First-principles data

Calculations on Zn(0001) on PbF2(111) (fluorite structure) with r²SCAN+rVV10 yield an interlayer distance at the interface of 2.54 Å. Calculations on Pt3Sn(111) on YOF(0001) (rhombohedral oxyfluoride structure) with r²SCAN+rVV10 yield an interlayer distance at the interface of 2.59 Å. With r²SCAN+rVV10, we obtain for the Al(111)/ZnO(10−10) (wurtzite type) interface an interlayer distance at the interface of 2.11 Å. With r²SCAN+rVV10, we obtain for the NiAl(110)/AlN(10−10) (wurtzite type) interface an interlayer distance at the interface of 2.15 Å. Calculations on the CuZn(110)/LaInO₃(100) (orthorhombic perovskite type) interface with r²SCAN+rVV10 yield an interlayer distance at the interface of 2.14 Å. With r²SCAN+rVV10, we obtain for the CuZn(110)/La-terminated La₂SiO₅(010) (X1 oxyorthosilicate type) interface an interlayer distance at the interface of 2.32 Å. With r²SCAN+rVV10, we obtain for the Ta(110)/C(111) (diamond structure) interface an interlayer distance at the interface of 1.98 Å. With r²SCAN+rVV10, we obtain for the Rh(001)/KMgF₃(110) (cubic perovskite type) interface an interlayer distance at the interface of 2.15 Å. With r²SCAN+rVV10, we obtain for the TiAl(101)/Ti-terminated CaTiO₃(010) (orthorhombic perovskite type) interface an interlayer distance at the interface of 1.37 Å. With r²SCAN+rVV10, we obtain for the Ca(001)/LaOBr(001) (matlockite type) interface an interlayer distance at the interface of 2.90 Å. Calculations on the Ni(001)/Ta₂O₅(111) (B-type pentoxide type) interface with r²SCAN+rVV10 yield an interlayer distance at the interface of 1.43 Å. With r²SCAN+rVV10, we obtain for the Ag(001)/LaScO₃(100) (orthorhombic perovskite type) interface an interlayer distance at the interface of 2.27 Å.